[r²SCAN+U] MnTcO3 [R32]: calculated smallest direct band-gap energy E_g,dir = 1.54 eV
[spin-polarised G0W0@r²SCAN] NbCrO4 [No. 65], start: r²SCAN: E(lowest empty d) − E_CBM (G0W0, r2SCAN starting point) = 0.00 eV